DFT results

Compound & Case & Method & Remark & Result \\
\hline
fully strained (unrelaxed in-plane) epitaxial Al layer on Pt(110) & - & RPBE & the same calculation in r2SCAN+rVV10 missed its lab check on wetting; the program warned about an electronic state; includes a change of the substrate itself & layer 1 addition energy per atom, relative to the equilibrium bulk metal (negative: wets) -2.23 eV; incremental formation energy per atom of layer 2 vs. unstrained bulk metal 0.12 eV; first-monolayer wetting energy per unit area relative to the bulk metal (negative = wetting) -3.17 J/m²; binding energy per atom of the first monolayer relative to free atoms (positive = bound) 5.39 eV; E_buried − E_overlayer per film atom, for the first monolayer under the top substrate layer -0.06 eV \\
hydroxylated HfO2 (monoclinic) (001), 7.6 bridging OH/nm^2 & reaction O-H* + Hf(NEtMe)4 → O-Hf(NEtMe)3* + HNEtMe (first ligand exchange), 1.06 nm² cell & HSE06-D3(BJ)//r²SCAN+rVV10 & not checked against measurements & reaction energy from separated reactants to separated products -2.22 eV; energy of the separated products relative to the separated reactants, at the best site found -3.00 eV; product-complex energy relative to the separated reactants (products adsorbed, not yet desorbed) -2.82 eV; energy required to desorb the gaseous product 0.61 eV \\